| Compound | System | Functional | Remark | Result |
|---|---|---|---|---|
| pristine Mo(110) | reaction [C5H7O2]* + MoO2Cl2 → Cl* + [C5H7O2]MoO2Cl* at a full inhibitor layer of acetylacetone (enol) (bound by Hacac → C5H7O2* + ½ H2; 3.3 per nm²), supercell area of 1.54 nm² | r2SCAN+rVV10 | not checked against measurements; an unconfirmed saddle; the adsorbed precursor is ionized, so this holds only at about one per cell | activation energy from the adsorbed state 1.44 eV |
| the Σ21 (541)[-111] symmetric tilt grain boundary in fcc Ir | - | PBEsol + spin-orbit coupling + Landauer transport | the same calculation in r2SCAN missed its lab check | ASR (area-specific resistance) 0.477 fΩ m²; mean electron reflection probability 47.8 %; area-normalized Landauer conductance 1.004 ×10¹⁵ S/m² |